At the r2SCAN meta-GGA level, AlPO₄ (P-42m, tetragonal) shows a total magnetic moment per atom of 0.0 μB per atom.
At the r²SCAN+U level, wolframite-type FeNbO₄ (element: Li) shows an average Li binding energy at interstitial sites of 2.06 eV/atom, an average Li intercalation voltage of 2.06 V, a volumetric swelling on lithium uptake of 11.4 %, a lithium atoms accommodated per host formula unit of 1 and an energy of the Li-filled structure relative to competing phases of 58 meV atom⁻¹.
As measured, Sc3In (hexagonal, P63/mmc) has a density of 4.38 g/cm³. At the r2SCAN meta-GGA level, Sc₃In (Pmmn, orthorhombic) shows a ρ of 4.47 g/cm³, a formation energy with respect to competing phases of 36 meV atom⁻¹, an atomization energy per atom of 3.97 eV/atom and a DOS at E_F of 0.66 per eV per atom.
At the r²SCAN+U fit to orders, mean field level, VO (Cmcm, orthorhombic) (transition: Néel) shows a Néel temperature in the mean-field approximation from a fit to the energies of magnetic configurations of 1503 K.
According to GGA-PBE, YPt2B (P6222) has a bulk modulus B of 160 GPa.
At the r2SCAN meta-GGA level, PrMg4Pd2Pb (I4/mmm) (remark: 4f moments left out; the magnetic order is undecided) shows a total magnetic moment per atom of 0.0 μB per atom.
At the r²SCAN+rVV10 level, KOH·5H₂O (P1, triclinic) shows a ΔH_f of -1.1 eV/atom.
At the r2SCAN meta-GGA level, Na2(N3)F (C2/c) shows an atomic volume of 13 Å^3/atom.
According to r2SCAN meta-GGA, CoGa₂ (P4/mmm, tetragonal) has a ρ of 7.84 g/cm³, a formation energy with respect to competing phases of 46 meV atom⁻¹, an atomization energy per atom of 3.63 eV/atom and a DOS at E_F of 0.32 per eV per atom.
At the r²SCAN+rVV10 level, Rb₂AgFeCl₆ (I4/m, tetragonal) shows a maximum local magnetic moment of 3.92 Bohr magnetons, a magnetic polarization J of 0.00 T and an energy gain of the FM state over the most stable alternative spin configuration of -54 meV per magnetic atom.
According to r²SCAN+rVV10, Ba₂BrF₃ (P-3m1, trigonal) has a calculated min. direct gap of 6.08 eV.
In the lab, SrHfO3 (orthorhombic perovskite, Pnma) shows a density of 7.6 g/cm³. According to GGA-PBE, tetragonal SrHfO3 (I4/mcm) has a ρ of 7.46 g/cm³, a formation energy with respect to competing phases of 8 meV atom⁻¹ and an atomization energy per atom of 6.80 eV/atom.
According to r²SCAN+U, NaLaVO4 (P21/c) has a ρ of 4.65 g/cm³ and a formation energy with respect to competing phases of 83 meV atom⁻¹.
According to r2SCAN meta-GGA, KAg₂F₇ (C2, monoclinic) has a formation energy with respect to competing phases of 39 meV atom⁻¹.
According to r2SCAN meta-GGA, MgBe₂Se₃ (Cmc2₁, orthorhombic) has a total magnetic moment per atom of 0.0 μB per atom.
At the HSE06 hybrid DFT level, TlLaO₃ (P2₁/m, monoclinic) shows a calculated electronic band gap of 2.6 eV.
At the HSEsol level, CsAu₃Te₂ (P-3m1, trigonal) shows an atomic volume of 34 Å^3/atom.
At the r²SCAN+rVV10 level, AuCl (Cmcm, orthorhombic) shows an atomic volume of 24 Å^3/atom.
At the r²SCAN+U level, LiFe₂TiO₆ (P1, triclinic) shows a total magnetic moment per atom of 0.1 μB per atom.
According to r2SCAN meta-GGA, Hf3InN (Pm-3m) has a total magnetic moment per atom of 0.0 μB per atom.
According to GGA-PBE, GaVMoO₇ (Pm, monoclinic) has an atomic volume of 33 Å^3/atom.
According to r2SCAN meta-GGA, antiperovskite Ca₃GeN has a calculated electronic band gap of 0.0 eV.
According to HSE06 hybrid DFT, FrTlSn₂Po₆ (P1, triclinic) has a calculated min. direct gap of 0.80 eV.
According to r²SCAN+U, cubic Cs₂AgFeCl₆ has an atomic volume of 27 Å^3/atom.
At the r²SCAN+rVV10 level, L21 Ni₂MnGe shows a ρ of 8.57 g/cm³, a formation energy with respect to competing phases of 11 meV atom⁻¹, an atomization energy per atom of 4.64 eV/atom and a DOS at E_F of 0.51 per eV per atom.
According to GGA-PBE, KB₃O₅ (Cc, monoclinic) has a calculated electronic band gap of 4.6 eV.
At the r²SCAN+U level, CoSc₇I₁₂ (R-3, rhombohedral) shows an atomic volume of 34 Å^3/atom.
At the r²SCAN+rVV10 level, Ba2ZnGeSb (Pbcm) shows a ρ of 5.32 g/cm³, a formation energy with respect to competing phases of 124 meV atom⁻¹, an atomization energy per atom of 3.36 eV/atom and a DOS at E_F of 0.53 per eV per atom.
According to r2SCAN meta-GGA, CeNi₄Hg (F-43m, cubic) (remark: the magnetic order is undecided) has a maximum local magnetic moment of 0.10 Bohr magnetons, a magnetic polarization J of 0.02 T, a modulus of the electron spin polarization P(E_F) of 12 % and an energy gain of the FM state over the most stable alternative spin configuration of 0.0 meV per magnetic atom.
At the r2SCAN meta-GGA level, CsKCdO₂ (Pnma, orthorhombic) shows a r2SCAN electronic dielectric constant of 3.75.
According to r²SCAN+rVV10, K₂Ni₃Se₄ (Fddd, orthorhombic) has a ΔH_f of -0.7 eV/atom.
According to r²SCAN+U, Li3CrF6 (P-31c) (remark: the magnetic order is undecided) has a maximum local magnetic moment of 2.39 Bohr magnetons, a magnetic polarization J of 0.35 T and an energy gain of the FM state over the most stable alternative spin configuration of 0.0 meV per magnetic atom.